Computed values

Calculations on cubic Mg2ScPd (F-43m) with GGA-PBEsol yield a bulk modulus of 75 GPa.

Calculations on cubic YCu2Sn (Fm-3m) with HSE yield a bulk modulus of 91 GPa.

Calculations on Sc3HfAl2C2 (P3m1) with GGA-PBEsol yield a bulk modulus of 103 GPa.

Calculations on rhombohedral CdSnO3 (R3c) with GGA-PBEsol yield a bulk modulus of 164 GPa. When CdSnO3 (phase not stated) is measured, the bulk modulus is 185 GPa.